Computed values

Zn2Ba (space group Imma), calcium-for-barium substitution, 1 of 8 replaced; r2SCAN; a-axis length: 4.957 angstrom; b-axis length: 8.033 angstrom; c-axis lattice parameter: 7.574 angstrom; average distance from the impurity site to the 16 nearest atoms: 3.509 angstrom; change in average atomic volume: -2.390 %
Hg2CdSe2Te (space group Cmc21), (100)-oriented surface, film thickness 19.8 Å; HSE06; calculated electronic band gap: 1.05 eV
RhMo2Ti2 (space group I4/mmm); r²SCAN+SOC; calculated electronic band gap: 0.00 eV
Sn3CdSe4 (space group R-3m), neutral copper interstitial defect, 32-atom supercell, elemental reference states; PET-OMat-S (machine-learned potential); formation energy E_f: 0.75 eV
AlGaSc2N4 (space group C2/m), (010)-oriented surface, film thickness 6.1 Å; HSE06; calculated electronic band gap: 2.51 eV
In3GaAl4As8 (space group Pm), neutral As vacancy (site 8 of 8), 32-atom cell, from the pure elements; SCAN (remark: doubtful: it includes the strain energy of another functional's geometry); formation energy E_f: 3.14 eV
VLaN2 (space group P3121); PET-OMat-S (machine-learned potential); minimum optical phonon frequency ω_min at the Γ point (imaginary modes negative): 103.6 1/cm
AlWBa2O6 (space group I4/mmm), neutral oxygen interstitial, 30-atom supercell; r2SCAN; largest displacement of a host atom: 0.436 angstrom
Sn7Au2Ni4 (space group C2/m), (100)-oriented surface, film thickness 13.2 Å; r²SCAN+rVV10 (remark: doubtful: it includes the strain energy of another functional's geometry); E_surf: 1.13 J/m^2
W6Mo2Ta (space group Imm2); SevenNet-0 (machine-learned potential); heat of formation: -0.10 eV atom⁻¹
La2AsTe (space group R3m), iodine-for-tellurium substitution, 1 of 13 replaced; r2SCAN; density of states within about 0.4 eV of the Fermi energy: 0.505 states/eV per atom
Zn8AuMg3 (space group Cm), neutral zinc antisite on the magnesium site (next to 1 Au, 3 Mg and 12 Zn), 36-atom supercell, elemental reference states; r2SCAN; formation energy E_f: 0.72 eV
rock salt erbium monosulfide, lanthanum-for-erbium substitution, 1 of 16 replaced; HSE06 (remark: not the ground state; doubtful); total magnetic moment per cell: 41.31 μ_B
Pb5S3Se2 (space group I4/mmm), (110) surface, 9.0 Å film; PBEsol; electron affinity: 3.64 eV
Hf2Ge (space group I4/mcm), aluminum-for-germanium substitution, 1 of 8 replaced; r²SCAN+SOC; density of states within about 0.4 eV of the Fermi energy: 0.453 states/eV per atom
AuCaSrN (space group Cmcm), (001)-oriented surface, film thickness 9.8 Å; PBEsol; work function: 3.10 eV